Q: What does r2SCAN+rVV10 give for a (010) slab of monoclinic N2 O1 Zr8 (C2/m) (11.5-Å-thick slab)?
A: The workfunction is 3.1 eV.

Task: estimate the DFT-PBEsol result for Sc4Cu4PO7 (P-6m2) (middle pair) (remark: doubtful: the moment doesn't fit the electron count, so bands are partly filled on this k-mesh).
Answer: calculated widest band gap in the vicinity of the Fermi level 1.257 eV and calculated HOMO-LUMO energy gap ΔEHL 0.000 eV

Task: estimate the PET-OMat-S (machine-learned potential) result for neutral antisite Ga on the Pt sublattice (GaPt) (site 3 of 5) in tetragonal Ga1 Pt12 Sn3 (P4/mmm) (32-atom supercell, elemental reference states).
Answer: energy of formation 0.5 eV

Q: What does DFT (r2SCAN) give for a (100) slab of monoclinic Au3 Pd2 Sn2 (C2/m) (9.2-Å-thick slab) (remark: doubtful)?
A: The average DOS within approximately ±0.2 eV of the Fermi level is 0.267 states/eV per atom.

Task: estimate the PET-OMat-S (machine-learned potential) result for Sr2Ni5PdSn (Cm).
Answer: enthalpy of formation -0.1 eV/atom

Q: What does hybrid DFT (HSE06) give for Cu substituting for B (6-fold site) in MgB4 (Pnma) (1/32 substitution)?
A: The substitution energy E_sub is 3.3 eV.

Task: estimate the PET-OMat-S (machine-learned potential) result for the neutral Ni vacancy (VNi) (next to 4 In and 8 Ni) in tetragonal In1 Ni6 Sn1 (P4/mmm) (32-atom supercell, elemental reference states).
Answer: energy of formation 1.0 eV

Q: What does DFT-PBEsol give for trigonal Hf1 N4 Nb2 V1 (P3m1)?
A: The average DOS within approximately ±0.4 eV of the Fermi level is 0.321 states/eV per atom.